Computed values

Within transition-state theory on r2SCAN+rVV10, the etch step *MoCl4 + *Cl → MoCl5(g) (the Mo is an adatom, and takes Cl from the terrace) on Mo(110) with 5.4×10¹⁴ cm⁻² Cl adsorbed on the terrace (1.12 nm² slab cell) (remark: not checked against measurements; the products lie above the transition state) is found to have a log10 of the rate constant for crossing the barrier (in s⁻¹) at 25 °C of -1.4, a log10 of the rate constant for crossing the barrier (in s⁻¹) at 250 °C of 4.7 and a log10 of the rate constant for crossing the barrier (in s⁻¹) at 600 °C of 8.0. (cyclopentadienyl)trimethoxohafnium adsorbed on non-crystalline TiO<sub>2</sub> with 4.1 surface OH groups per square nanometer (in-plane cell area 1.46 nm²) was studied in transition-state theory on r2SCAN+rVV10 (remark: not checked against measurements; one patch of a glass that a learned potential made), where its Arrhenius parameter E<sub>a</sub> of molecular desorption at 250 °C equals 2.25 eV, its log10 of the prefactor of molecular desorption in s⁻¹ at 250 °C equals 23.9, its log10 k<sub>des</sub> (k<sub>des</sub> in s⁻¹) for desorption of the intact molecule at 150 °C equals -2.9, its log10 k<sub>des</sub> (k<sub>des</sub> in s⁻¹) for desorption of the intact molecule at 250 °C equals 2.2, its log10 k<sub>des</sub> (k<sub>des</sub> in s⁻¹) for desorption of the intact molecule at 350 °C equals 5.7 and its log10 k<sub>des</sub> (k<sub>des</sub> in s⁻¹) for desorption of the intact molecule at 450 °C equals 8.2. Within DD-r2SCAN, the tantalum interstitial in Si (lowest formation energy configuration for each q) is found to have a one third of the trace of the isotropic elastic dipole tensor, Tr(P)/3, in the -1 charge state with the Fermi energy at the valence-band edge (positive if the defect expands the lattice) of 2.4 eV. Within PBE0-D3(BJ)//ωB97X-D3(BJ), the gas-phase silylation MoH2Cp2 + SiH2Cl2 → MoH(SiHCl2)Cp2 + H2 (remark: not checked against measurements) is found to have a 298 K activation enthalpy for the singlet channel measured from the separated-reactant asymptote of 148.6 kJ/mol.